DFT results

## TaWCN [P-6m2], neutral N vacancy, 32-atom cell
v2-sregTM results
density of states within about 0.4 eV of the Fermi level: 0.331 states/eV per atom

## RuP [C2/m]
DFT (PBEsol) results
volume: 13 Å³/atom

## GaIn3Se2S2 [Cm], neutral In monovacancy (V_In) (next to 1 Ga, 1 S and 2 Se), 24-atom supercell, elemental reference states
r²SCAN+D3(BJ)-ATM results
remark: doubtful: it includes the strain energy of another functional's geometry
formation energy: 3.3 eV

## Bi2BaO4 [R-3m], two-dimensional structure, 1 ML
HISS results
mean electron effective mass: 1.62 m_e

## SnRh2Y [P6_3/mmc], (10-10) slab, 7.7 Å thin film
hybrid DFT (HSE06) results
density of states within about 0.2 eV of the Fermi level: 0.610 states/eV per atom

## B20 RuGe [P2_13], substitutional Ti on the Ru site (Ti_Ru), 1 out of 16
MACE-MPA-0 (machine-learned potential) results
substitution energy: -0.8 eV

## Sr3SeTe2 [Immm]
optB88-vdW results
remark: doubtful
mean electron effective mass: 0.34 m_e

## Al7Cu3Ni4 [Amm2]
MACE-MPA-0 (machine-learned potential) results
bulk modulus: 153 GPa

## HfLaP2 [R-3m], neutral Hf-on-La antisite defect (Hf_La), 28-atom supercell, elemental reference states
PET-OMat-S (machine-learned potential) results
formation energy: 1.6 eV

## K2ScRuO6 [Fm-3m], Lu substituting for Sc, 1 in 4
rev-vdW-DF2 results
density of states within about 0.4 eV of the Fermi level: 0.402 states/eV per atom

## Mg4Sr [I4/m], (110) slab, 5.1 Å thin film
HISS results
density of states within about 0.2 eV of the Fermi level: 0.497 states/eV per atom

## face-centered cubic Au, Ge on a lattice site (Ge_Au), 1 out of 27
hybrid DFT (HSE06) results
remark: doubtful
substitution energy: 0.2 eV

## CuPbF6 [P-1], Al substituting for Cu, 1 in 4
r²SCAN+rVV10 results
net spin moment of the cell: 2 μB
largest spin moment on one atom: 0.770 μB

## Mo4W2NbTa [P2/m]
DFT (r2SCAN) results
density of states within about 0.4 eV of the Fermi level: 0.443 states/eV per atom
shear modulus (Hill average): 117.1 GPa
Young's modulus (Hill average): 305.9 GPa
Poisson's ratio (Hill average): 0.306
longitudinal speed of sound in a polycrystal: 5.650 km/s
transverse speed of sound in a polycrystal: 2.986 km/s

## In2Rh3S2 shandite
PET-OMat-S (machine-learned potential) results
bulk modulus: 103 GPa

## Pt2YMg [Fm-3m], neutral Pt monovacancy (V_Pt), 32-atom simulation cell
DFT (r2SCAN) results
mean outward shift of the defect site's first shell of neighbours: -0.004 Å
largest shift of a host atom: 0.089 Å

## Ga2PdRhSc4 [R-3m]
r²SCAN-L results
density of states within about 0.4 eV of the Fermi level: 0.635 states/eV per atom

## L12 Ru3Nb, substitutional Ir on the Nb site (Ir_Nb), 1 out of 8
hybrid DFT (HSE06) results
density of states within about 0.4 eV of the Fermi level: 0.802 states/eV per atom

## Fe7Co [P-6m2]
DFT (PBEsol) results
remark: without LO-TO splitting
highest zone-center phonon frequency: 343 cm-1

## ScYO3 [Pnma], substitutional Nb on the Y site (Nb_Y), with 25% niobium
TASK results
net spin moment of the cell: 2 μB
largest spin moment on one atom: 1.531 μB

## SnGe6STe6 [Cm], neutral Ge monovacancy (V_Ge) (site 3 of 6), 42-atom supercell, elemental reference states
DFT (r2SCAN) results
remark: doubtful
formation energy: 0.5 eV

## Sb4SeTe5 [Imm2]
DFT (r2SCAN) results
formation energy: 0.0 eV/atom

## Ir2NiGe4 [C2/m]
DFT (r2SCAN) results
density of states within about 0.2 eV of the Fermi level: 0.321 states/eV per atom

## TaAs [I4_1md], substitutional W on the Ta site (W_Ta), 1 out of 18
hybrid DFT (HSE06) results
remark: doubtful: it includes the strain energy of another functional's geometry
substitution energy: 1.7 eV